First-principles data

vapor-phase SiCl2 insertion into a bond of Ta(CH3)3Cl2 producing Ta(SiCl3)(CH3)3Cl by PW6B95-D3(BJ)//ωB97X-D3(BJ) (remark: the same calculation in ωB97M-V missed its lab check on transition metals' reaction enthalpies) => ΔHr(T = 298 K) -80.9 kJ/mol
aqueous reaction of water with the SiO2 model cluster Si(OH)2F-OSi(OH)3 that breaks the Si–O bond, 1 additional explicit water molecule(s), neat water, associative pathway by r2SCAN-D4/SMD//B3LYP-D4 (remark: this method missed its lab check) => Gibbs free energy of activation ΔG‡ at 25 °C for the greatest climb from the reactants or any previously reached minimum 68.4 kJ/mol, per-bond log10 TST rate (rate in s⁻¹) in water alone at T = 25 °C 0.8
Mo_Si defect 5.0 Å beneath the Ni/Si-terminated (010) surface of NiSi, b < a < c setting by rev-vdW-DF2 (remark: this method missed its lab check on pure metals) => substitutional formation energy E_form (Mo supplied by solid molybdenum, Si removed to solid silicon) 2.93 eV
Si–Si bond scission by HF2⁻ in water for the silicon model cluster Si(SiH3)F2–SiH3, 1 additional explicit water molecule(s), etchant 1 mol/L, associative pathway by B3LYP-D4/C-PCM (remark: this method missed its lab check; with so few waters the barrier may be far off) => increase in Gibbs energy at 25 °C across the pair of points setting the barrier in ωB97M-V 74.7 kJ/mol
amorphous InGaZnO4 with 6.9 OH per nm², band of the antisymmetric Si-O stretch of O bonded to Ga and Si (mixed with the Ga-O stretch of O bonded to Ga and Si; one mode per cell) at the reacting site after the step O-H* + O-SiH3* → (O)2SiH2* + H2 (earlier: SiH3(NiPr2) binds at O-H and loses NiPr2 as HNiPr2), 1.2 nm² cell by rev-vdW-DF2 (remark: one small patch, and a learned potential made the glass; the product may have lower forms) => average length of the bonds undergoing the stretching vibration 1.646 Å
atomic Cl adsorbed on Si-terminated CoSi2(111) precovered with 4.0 (Cp) per nm², surface cell area 1.49 nm² by rev-vdW-DF2 (remark: this method missed its lab check on clean surfaces; the surface itself rearranges; the layer rearranges into a lower form than its reference) => adsorption energy E_ads (negative = bound) -3.37 eV
gaseous Sc(NHMe)3, name: tris(methylamido)scandium by G0W0@ωB97X-D3(BJ)//ωB97X-D3(BJ) (remark: not checked against measurements) => BE of occupied level 1 (levels counted from the highest, degeneracies grouped) 8.4 eV, BE of occupied level 2 (levels counted from the highest, degeneracies grouped) 8.5 eV, BE of occupied level 3 (levels counted from the highest, degeneracies grouped) 10.9 eV, BE of occupied level 4 (levels counted from the highest, degeneracies grouped) 11.5 eV, BE of occupied level 5 (levels counted from the highest, degeneracies grouped) 13.3 eV, BE of occupied level 6 (levels counted from the highest, degeneracies grouped) 13.6 eV
adsorbate-free Mo(110), band of the in-plane vibration of H bonded to three Mo (mixed with the up-and-down vibration of H bonded to three Mo; the higher in wavenumber of 2 such; one mode per cell) at the reacting site after the step SiHMe3 → SiMe3* + H*, cell area 1.1 nm² by r2SCAN+rVV10 (remark: not checked against measurements; the product may have lower forms) => infrared intensity per cell for polarization perpendicular to the surface 0.6 km/mol
Cp adsorbed on Si-terminated NiSi2(111) precovered with 7.8 O per nm², surface cell area 1.15 nm² by optB88-vdW//rev-vdW-DF2 (remark: the same calculation in rev-vdW-DF2 missed its lab check on clean surfaces; the layer has a lower arrangement that the search missed; the search may have missed a lower arrangement of the layer; may include a further rebuilding of the surface) => formation energy (reference species: CH4(g), H2(g)) 5.14 eV, adsorption energy difference from the bare surface (positive if weaker) 0.04 eV
β-gallium oxide (C2/m), complex formed by a substitutional Be impurity at the Ga site and a substitutional Si impurity at the Ga site, charge 0, at a 4-fold site of Ga, C1 symmetry, local vibrational mode: the highest of 4, mainly a stretch of O-Si by r2SCAN (remark: its lab check passed, but had no case like this) => harmonic frequency ω 904 1/cm, harmonic LVM frequency ω with ³⁰Si instead of ²⁸Si as the defect Si atom 892 1/cm, harmonic vibrational frequency with ¹⁸O substituted for ¹⁶O at an O site 1.64 Å from the defect Si atom 888 1/cm
monoclinic hafnium oxide (P2_1/c), complex formed by a substitutional Al impurity at the Hf site and a substitutional Nb impurity at the Hf site, q = 0 by r2SCAN => net Bader charge of one oxygen atom located 3.8 Å from the centre of the defect -1.32 e, net Bader charge of one hafnium atom located 4.3 Å from the centre of the defect 2.65 e
the reaction Mo(N(CH3)2)4(g) + 5 NH3(g) → MoN(s) + 8 HCN(g) + 31/2 H2(g) by RPBE//rev-vdW-DF2 (remark: this method missed its lab check, putting depositions too far uphill) => ZPE-uncorrected reaction energy (electronic energies only) 15.03 eV, reaction Gibbs energy at 200 °C with all gaseous species at partial pressures of 1 bar 0.38 eV, reaction Gibbs energy at 300 °C with all gaseous species at partial pressures of 1 bar -1.92 eV, reaction Gibbs energy at 400 °C with all gaseous species at partial pressures of 1 bar -4.26 eV
hexagonal BN monolayer, reaction ZnEt2 → ZnEt* + Et* (dissociative adsorption), 1.35 nm² supercell by HSE06-D3(BJ)//r2SCAN+rVV10 => calculated pre-reaction bandgap of the thin slab with surface states included 6.08 eV, top of the slab's occupied states referenced to vacuum before the step -7.00 eV, lowest unoccupied energy level of the starting slab with respect to vacuum -0.93 eV, calculated energy gap of the thin slab including surface states at the reaction's saddle point 5.10 eV, calculated gap between the highest occupied and lowest unoccupied levels of the thin slab bearing the adsorbed products (surface states included) 4.87 eV
amorphous SiO2 with 4.1 OH per nm², band of the N-C stretch of CH2 bonded to C and N (mixed with the rock of CH3 bonded to C; C-C stretch of CH3 bonded to C; the lower in wavenumber of 2 such; one mode per cell) at the reacting site before the step (O)2Hf(NEtMe)2* + H2O → (O)2Hf(NEtMe)(OH)* + HNEtMe (earlier: Hf(NEtMe)4 binds at O-H and loses NEtMe as HNEtMe, then the grafted group loses NEtMe as HNEtMe to another O-H), 1.5 nm² cell by PBEsol (remark: not checked against measurements; one small patch, and a learned potential made the glass; rough, from few k-points) => infrared band strength per cell, summed over the two in-plane axes 5.2 km/mol
Ti diffusion along the coincidence interface of Rh(111) with Ti-terminated TiN(111), periodic interface cell with 16:13 surface cells, 13.9° between the lattices, TiN strain -0.4% × -0.4% by r2SCAN (remark: this method missed its lab check; an idealized interface; metastable, as the host can rebuild around the defect) => Em(Ti_Rh–V_Rh) along [-101] 2.06 eV, Em(Ti_Rh–V_Rh) along [1-21] 2.06 eV
O_i in a-In-Zn-O (In:Zn = 1:1), mean of the values at the individual sites by HISS + transition-state theory with r2SCAN prefactors (remark: a learned potential made the glass; not checked against measurements; it may sooner change its charge at most sites; a lower hop is often missed) => log10 Γ for the lowest-barrier hop of the O–O bond onto a different pair of O, Γ in s⁻¹, q = 0, 100 °C -12.2, log10 Γ for the lowest-barrier hop of the O–O bond onto a different pair of O, Γ in s⁻¹, q = 0, 250 °C -5.0, log10 Γ for the lowest-barrier hop of the O–O bond onto a different pair of O, Γ in s⁻¹, q = 0, 400 °C -0.9